Calculated properties

[r2SCAN+rVV10, with independent particles] AgAsSe2 (R-3m): thin-film extinction coefficient (k) at λ = 248 nm = 2.36, index of refraction of the film at 248 nm = 0.60
[r2SCAN+rVV10] In5Bi2Te (Cm), (100) surface: surface energy = 0.46 J/m2